Computed values

Calculations on PuCm6O12 [R-3] with hybrid DFT (HSE06) yield a computed band gap of 0.00 eV. With DFT (r2SCAN), we obtain for MgRu2Ge [Cmcm] a computed band gap of 0.00 eV. Calculations on CsKLiH3 [P21/m] with DFT (r2SCAN) yield a computed band gap of 3.29 eV. Calculations on Eu4OI6 [P6_3mc] with hybrid DFT (HSE06) yield a computed band gap of 3.21 eV. Calculations on Ba3CrN3 [Cmcm] with hybrid DFT (HSE06) yield a computed band gap of 0.11 eV. Calculations on Cs3PaSe8 [I-42m] with r2SCAN+rVV10 yield a computed band gap of 1.51 eV. With hybrid DFT (HSE06), we obtain for C14H12BrClOS [P1] a computed band gap of 4.48 eV. With hybrid DFT (HSE06), we obtain for K4HCl2F [P2/m] a computed band gap of 5.36 eV.